First-principles data

With HISS, we obtain for Cl_O in a-InGaZnO4 (cooling rate 270 K/ps) (where the removed O had bonds to Ga (1.87 Å), Zn (2.03 and 2.05 Å) and In (2.26 Å)) (remark: a learned potential made the glass; not checked against measurements; one site in one model; includes a lasting rearrangement of the glass) a Fermi level, counted upwards from the conduction band minimum, at which the ion takes two electrons and parts into a neutral O vacancy and a distant ion (charge +1) of 0.30 eV.